Computed values

r2SCAN meta-GGA gives ordered Mg0.5Cd0.5SiAs2 [I-4, tetragonal] a density of 4.33 g/cm³, an energy above competing phases of -2 meV/atom and a cohesive energy of 3.26 eV/atom.
r2SCAN meta-GGA gives Zr3Ru [I-42m, tetragonal] a density of 7.57 g/cm³, an energy above competing phases of 57 meV/atom, a cohesive energy of 6.14 eV/atom and a states at Fermi level of 1.17 per eV per atom.